Computed values

Crystal & Space group & System & Method & Valence band maximum below the vacuum level [eV] \\
\hline
InSbP4O14(010) surface & #33 & top layer O, then O and PO, from the bulk band edges & DFT-HSE06 & 11.17 \\
Na2CO3(001) surface & #12 & top layer half a plane of Na, then 2 O, from the bulk band edges & DFT-HSE06 & 4.92 \\
Ba(NO3)Cl & Pnma & (101) surface, ending in 3 O over Ba, from the bulk band edges & DFT-r2SCAN & 6.89 \\
RbMgCl3 & P63/mmc & (10-10) surface, ending in 2 Cl over RbMg2Cl, from the bulk band edges & r2SCAN+rVV10 & 7.27 \\
Sr4As2O(101) surface & #139 & top layer half a plane of SrO, then Sr, from the bulk band edges & DFT-HSE06 & 2.67 \\
Bi4Sb2S9(11-2) surface & #15 & top layer 3 S, then 3 S and Bi4Sb2, from the bulk band edges & DFT-HSE06 & 5.58 \\
CoAsS(100) surface & #29 & top layer AsS, then 2 Co, from the bulk band edges & DFT-r2SCAN & 5.65 \\
CuAuF4 & P-1 & (001) surface, ending in Au over F, from the bulk band edges & DFT-HSE06 & 8.42 \\
ZnCaO2(100) surface & #62 & top layer O, then CaZn, from the bulk band edges & DFT-HSE06 & 7.91 \\
MgCa3Te4(201) surface & #65 & top layer Te, then Ca3MgTe2, from the bulk band edges & r2SCAN+rVV10 & 4.73 \\
half-Heusler AlLiSi(100) surface & - & top layer half a plane of LiAl, then Si, from the bulk band edges & DFT-r2SCAN & 3.64 \\
Ag2BaSiSe4(101) surface & #121 & top layer half a plane of Ba, then Se, from the bulk band edges & r2SCAN+rVV10 & 3.23 \\